First-principles data

## defect complex of an oxygen vacancy and an added nitrogen atom near the a-SiO2/a-InGaZnO4 heterointerface (model 2), 1.2 Å from interface 1 on the amorphous InGaZnO4 side
TASK results
remark: one site in one model; a metastable level in HSE06; the glass itself may hold the carrier; the same calculation in HSE06 missed its lab check
thermodynamic charge-state transition energy (+2/+1) measured from the valence band top of amorphous InGaZnO4: 0.15 eV

## N_O near the a-Al2O3/a-InGaZnO4 interface, 2.5 Å from interface 1 on the amorphous InGaZnO4 side
r2SCAN meta-GGA results
remark: one site in one model; the glass itself may hold the carrier; includes a wider rearrangement of the stack; the same calculation in HSE06 missed its lab check
thermodynamic charge-state transition energy (+1/-1) measured from the valence band top of amorphous InGaZnO4: 0.92 eV